rVV10 predicts that Nb5Se2 in I4/mmm, tetragonal (remark: without LO-TO splitting) has a highest zone-center phonon frequency of 225 cm⁻¹.